ordered CaMg0.5Zn1.5 (space group No. 166), substitutional Cd on the Zn site (CdZn), 1 in 12 by r2SCAN+SOC → density of states N(E) averaged over approximately EF ± 0.4 eV 0.546 states/eV per atom
Cs2UBr6 (space group Fm-3m), Gd substituting for U, 1 in 4 by DFT-r2SCAN (remark: doubtful: it includes the strain energy of another functional's geometry) → energy of substitution -1.58 eV
HfNbCoSi2 (space group No. 12), substitutional Ge on the Si site (GeSi) (next to 3 Co, 4 Hf, 1 Nb and 1 Si), 1 in 12 by MS1 (remark: doubtful: it includes the strain energy of another functional's geometry) → energy of substitution 0.38 eV
ZrVSe4 (space group No. 10), substitutional As on the Se site (As_Se) (next to 1 V and 2 Zr), 12.5% As by r2SCAN+D3(BJ) → density of states N(E) averaged over approximately EF ± 0.4 eV 0.405 states/eV per atom, degree of spin polarisation around EF 50.87 %, total magnetic moment per cell 1.446 μ_B, maximum site-projected spin moment 1.469 μ_B
Pb7S5Se2 (space group R-3m), neutral Se vacancy, 42-atom cell by DFT-r2SCAN → computed widest band gap in the vicinity of the Fermi level 0.495 eV, computed energy of the lowest unoccupied state relative to the highest occupied state 0.495 eV
Ti4C3Bi (space group R-3m), (11-20) surface, 7.9 Å film by DFT-PBEsol → γ_surf 2.43 J m-2
MgAu2ZnAl (space group P3m1) by PET-OMat-S (machine-learned potential) (remark: without LO-TO splitting) → ω_max(Γ) 286 cm-1
Pt3Sn4 (space group No. 166) by DFT-HSE06 → ΔEf -0.62 eV/atom
MgZr4Se8 (space group No. 12) by vdW-DF-C09 → density of states N(E) averaged over approximately EF ± 0.4 eV 0.415 states/eV per atom
triclinic La2W2O9, substitutional P on the O site (PO) (site 7 of 9), 1 in 18 by DFT-r2SCAN → computed widest band gap in the vicinity of the Fermi level 1.491 eV, computed energy of the lowest unoccupied state relative to the highest occupied state 1.491 eV
HgIn4As4Se(11-20) surface (space group No. 160), 8.6 Å film by r2SCAN+D3(BJ)+SOC (remark: doubtful: it includes the strain energy of another functional's geometry) → γ_surf 0.59 J m-2
W (space group Pm-3n), Y substituting for W (14-fold site), 1 in 32 by optB88-vdW → density of states N(E) averaged over approximately EF ± 0.4 eV 0.512 states/eV per atom
Cs2CaCd2Te4 (space group No. 12) by DSH → computed widest band gap in the vicinity of the Fermi level 2.877 eV, computed energy of the lowest unoccupied state relative to the highest occupied state 2.877 eV
MnHgC4N4S4 (space group No. 1) by DFT-r2SCAN → maximum site-projected spin moment 4.124 μ_B
Er2Zr2O7 (space group No. 12) by TASK → maximum site-projected spin moment 2.888 μ_B
LaAl2Si2 (space group No. 164) by HSE12+SOC → density of states N(E) averaged over approximately EF ± 0.4 eV 0.267 states/eV per atom
Ga2GeSe(110) surface (space group No. 122), 10.1 Å film by DFT-r2SCAN → conduction band minimum below the vacuum level 4.05 eV
A15 V3Ge (space group No. 223), substitutional In on the vanadium site (In_V), 1 in 24 by DFT-r2SCAN → density of states N(E) averaged over approximately EF ± 0.4 eV 0.914 states/eV per atom
TaNbAs2Se2 (space group No. 15) by DFT-HSE06 → ΔEf -0.69 eV/atom
Cr3C2 (space group No. 63), substitutional Ti on the Cr site (TiCr) (site 2 of 2), 1 in 18 by DFT-HSE06 (remark: doubtful: the cell isn't fully relaxed) → energy of substitution -2.46 eV
HfNb2IrO8 (space group No. 65) by DFT-PBEsol (remark: without LO-TO splitting) → ω_max(Γ) 754 cm-1
ordered InAs0.2Sb0.8 (space group No. 82) by MACE-MPA-0+D3(BJ) (machine-learned potential) (remark: without LO-TO splitting) → ω_max(Γ) 208 cm-1
CrP2(100) surface (space group No. 12), 7.1 Å film by DFT-PBEsol → density of states N(E) averaged over approximately EF ± 0.2 eV 0.576 states/eV per atom
Fe7Ir (space group No. 139), neutral Fe vacancy (VFe) (site 1 of 3), 32-atom cell by MS-B86bl → density of states N(E) averaged over approximately EF ± 0.4 eV 0.813 states/eV per atom, degree of spin polarisation around EF 11.99 %, total magnetic moment per cell 70.47 μ_B, maximum site-projected spin moment 2.663 μ_B